Simulation summary

| Formula | Space group | Theory | Remark | Alloy formation enthalpy from the P6/mmm parent compounds AlB₂ and MgB₂ [meV/atom] |
|---|---|---|---|---|
| rhombohedral MgAl₂B₆ | R3̄m | HSE12 | doubtful: it includes the strain energy of another functional's geometry | -46.23 |